{"formula": "alpha-Al2O3", "sg": "R-3c, rhombohedral", "case": "substitutional nitrogen on the oxygen site neighboring substitutional zinc on the aluminum site, charge -1, spin 1/2, about C1 symmetry, nucleus: O with 3 Al at 1.81 to 1.91 Å and 1 Zn at 2.19 Å, 2.67 Å from the atom with the most spin", "xc": "r2SCAN on HSE06 geometries", "electric quadrupole interaction constant eQV_zz/h of O-17 [MHz]": 2.39, "net spin within the atom's Voronoi cell [electrons]": 0.024}
{"formula": "m-ZrO2", "case": "substitutional chlorine on the oxygen site neighboring substitutional yttrium on the zirconium site, charge +1, spin 1/2, on the O site with 3 Zr at a mean 2.09 Å, about C1 symmetry, nucleus: O with 3 Zr at 2.21 to 2.30 Å and 1 Cl at 2.37 Å, with the most spin", "xc": "r2SCAN on HSE06 geometries", "remark": "this charge is never the stable one", "electric quadrupole interaction constant eQV_zz/h of O-17 [MHz]": -11.7, "net spin within the atom's Voronoi cell [electrons]": 0.704}